Nb2 S1(001) (space group P4/nmm, #129) (terminated by S over Nb) was studied in r2SCAN+rVV10, where its out-of-plane displacement of outer sulfur atoms (positive away from the slab centre) equals 0.01 angstrom.
Within r²SCAN, O4 Ti1 Zn2(100) (space group P4₃22, #95) (terminated by half a plane of Zn over 2 O, from the bulk band edges) is found to have an electron affinity (EA) of 2.94 eV.
Within DD-RSH-CAM, an O interstitial in O11 Se2 V2 (space group C2/c, #15) is found to have an ε(2+/0) − E_v of 2.87 eV and an E_c − ε(2+/0) of 2.57 eV.
Diffusion of the Ti_Zn-V_Zn complex in Te1 Zn1 (neutral charge state) was studied in HSE06, where its migration barrier in all three dimensions equals 1.19 eV and its highest transition-state energy among solute hops equals 1.01 eV.
P2 S7 Zr1(100) (space group Fddd, #70) (terminated by S over S and S, from the bulk band edges) was studied in HSE06, where its valence band maximum below the vacuum level equals 6.90 eV.
Substitutional Mg on the Na site in Na₂SiO₂(OH)₂·4H₂O (space group P-1, #2) (Wyckoff position 2i (0.13, 0.31, 0.16), at the chemical potential limit that most favours the defect) was studied in r2SCAN+rVV10 with HSE06 band edges (remark: further charges may be stable), where its defect formation energy at mid-gap equals 1.11 eV.
Within r²SCAN, Au1 Ni2 Sn4(10-11) (space group R-3m, #166) (terminated by Sn over Sn and Ni) is found to have a scalar surface stress ½ Tr f (positive if tensile) of 0.5 N/m.
B3 MgSe(100) (terminated by half a plane of Mg over Se, from the bulk band edges) was studied in HSE06, where its valence band maximum below the vacuum level equals 6.19 eV.
Within HSE06, orthorhombic Cu₂MnGeSe₄(010) (terminated by 2 Se over 2 Cu, from the bulk band edges) is found to have a valence band maximum below the vacuum level of 5.59 eV.
Mg on In's site in AgIn3P2Se2 (space group P-4m2) (site 2f at 0.5 0.5 0.26, in the growth that favours it most) was studied in r2SCAN+rVV10 with HSE06 band edges, where its defect formation energy at mid-gap equals 1.14 eV.
Within r²SCAN, M-YTaO₄ is found to have a Ta–O nearest-neighbor distance of 1.86 angstrom and an Y–O nearest-neighbor distance of 2.29 angstrom.
Ge1 O3 Sn1(110) (space group P2₁/c, #14) (terminated by Sn over 2 O, from the bulk band edges) was studied in HSE06, where its electron affinity (EA) equals 2.46 eV.
Within HSE06, the Li-P pair (Li_Ga–P_N) in Ga1 N1 (remark: Li_Ga–P_N(+4) can rearrange into a lower defect; Li_Ga–P_N(+4) has rearranged away from the named sites; Li_Ga–P_N(+2) can rearrange into a lower defect; Li_Ga–P_N can rearrange into a lower defect) is found to have an ε(4+/2+) − E_v of 0.10 eV and an E_c − ε(4+/2+) of 3.10 eV.
Within r2SCAN with HSE06 band edges, Si on P's site in β-CdP2 (space group P43212) (site 8b at 0.19 0.71 0.43, in the growth that favours it most) is found to have an energy of formation for net charge +1 with the electron chemical potential at the VBM of 1.26 eV, an energy of formation for net charge 0 with the electron chemical potential at the VBM of 1.53 eV and an energy of formation for net charge -1 with the electron chemical potential at the VBM of 2.26 eV.
C1 Dy1 Ru2 Si1(001) (space group Cmcm, #63) (terminated by half a plane of DySi over Ru) was studied in r²SCAN, where its scalar surface stress ½ Tr f (positive if tensile) equals 1.6 N/m.
Within DD-RSH-CAM, the O vacancy in heidornite (Na₂Ca₃B₅O₈(SO₄)₂(OH)₂Cl) (Wyckoff position 8f (0.22, 0.03, 0.39)) (remark: further charges may be stable) is found to have an ε(2+/0) − E_v of 4.58 eV and an E_c − ε(2+/0) of 5.47 eV.
Bi2 O5 Ti1(101) (space group Pnma, #62) (terminated by O over Ti and 2 O, from the bulk band edges) was studied in r²SCAN, where its electron affinity (EA) equals 2.79 eV.
Within HSE06, Br7 Se1 V3 (space group Cm, #8) is found to have a theoretical E_g (1L) of 2.20 eV.
The S-Si pair (S_O–Si_Ga) in monoclinic Ga₂O₃ was studied in r²SCAN, where its metastable ε(4+/3+) − E_v equals -0.56 eV, its metastable ε(3+/2+) − E_v equals 0.58 eV and its metastable ε(2+/+) − E_v equals -0.05 eV.
Within HSE06, Zn on the Te site in Mg2 Te3 Zn1 (space group Cc, #9) (Wyckoff position 4a (0.38, 0.08, 0.14)) is found to have an ε(-/2-) − E_v of 2.64 eV and an E_c − ε(-/2-) of 0.29 eV.
Within r²SCAN, the (001) surface of CoSF (space group P2/m) (ending in F over Co, from the bulk band edges) is found to have an electron affinity (EA) of 5.35 eV.
antiperovskite Sr₃BiN(110) (terminated by half a plane of Sr over SrBiN) was studied in r2SCAN+rVV10 (remark: The ionisation energy lies outside the usual range, so it may be wrong), where its energy separation of unfilled surface states below the conduction-band bottom equals 0.36 eV and its scalar surface stress ½ Tr f (positive if tensile) equals 0.5 N/m.
Within r²SCAN, Cu2 Hf1 Te3(40-1) (space group C2/m, #12) (terminated by Te over Cu, from the bulk band edges) is found to have an electron affinity (EA) of 4.35 eV.
Within HSE06, a random alloy of Sn0.75Mn0.25S (space group Pnma) (remark: The cell didn't keep the structure that is given, since its atoms moved up to 1.4 Å from their sites, so its values are those of a distorted form) is found to have a theoretical band gap of 1.42 eV.